InGaZnO4 in the amorphous state, O atom (bonded to 1 In and 2 Ga; 3.07 Å from the defect) at an O vacancy (charge +2; the missing O was bonded to 2 In and 1 Ga; nearest metals In at 2.3 Å, In at 2.5 Å, Ga at 3.0 Å, In at 3.2 Å and Ga at 3.4 Å) by LAK on r2SCAN geometries (remark: such values missed their lab check; a learned potential made the glass) -> ¹⁷O quadrupole coupling constant (C_Q) 5.28 MHz